Simulation summary

monoclinic HfO2, lanthanum-zirconium pair (LaHf–ZrHf), charge +1, spin 1, about C1 symmetry, nucleus: O with 1 Zr at 2.05 Å, 1 Hf at 2.22 Å, 1 O at 2.29 Å and 1 La at 2.34 Å, with the most spin by r2SCAN on HSE06 geometries => ¹⁷O C_Q -7.70 MHz, net spin within the atom's Voronoi cell 0.458 electrons